Calculated properties

N$_2$-for-Se substitution in a suspended 2H-WSe$_2$ monolayer / r2SCAN+rVV10 (remark: the same atoms are lower as another defect; such values missed their lab check) / transition level ε(-/2-) measured from the VBM: 2.29 eV / transition level ε(-/2-) measured down from the CBM: -0.58 eV / defect level ε(-1/-2) with respect to the vacuum level: -3.06 eV
alpha-quartz SiO2 (P3221), interstitial Cu, charge 0, spin 1/2, about C2 symmetry, nucleus: O with 2 Si at 1.63 to 1.64 Å and 1 Cu at 2.15 Å, 2.15 Å from the atom with the most spin, mean of 2 alike / r2SCAN on HSE06 geometries (remark: this charge is never the stable one) / nuclear quadrupole coupling constant of ¹⁷O: -4.86 MHz / atomic spin population (Voronoi partitioning): 0.018 electrons